First-principles data

[HSE06] Rb4Pt3S5 (Fmmm): calculated E_g^dir = 2.03 eV
[r²SCANh] ordered HgSn0.5Si0.5P2 (I-4): calculated E_g^dir = 1.29 eV, bandgap calculated with spin–orbit coupling (SOC) = 1.28 eV, density = 6.05 g/cm³, energy relative to competing phases = 8 meV per atom